Computed values

| Compound | Method | −ΔE_ads(SO2) [kJ mol⁻¹] | −ΔE_ads(N2O) [kJ mol⁻¹] | Density [g/cm³] | Pore limiting diameter [Å] |
|---|---|---|---|---|---|
| Cd(bipyridine)[Pt(CN)4] | PBE-D4 | 64.3 | 28.3 | 1.33 | 4.3 |